Computed values

| compound | space group | case | theory | remark | result |
|---|---|---|---|---|---|
| Ti3MoRu2 | P4/mmm | (110) surface, 8.7 Å film | BLYP | doubtful: it includes the strain energy of another functional's geometry | surface energy 1.98 J/m^2 |
| Sc5Ga3 | C2/m | Ge substituting for Ga (site 2 of 2), 1 in 12 | r2SCAN | doubtful | mean density of states in a window of roughly ±0.4 eV centred on E$_{F}$ 0.776 states/eV per atom |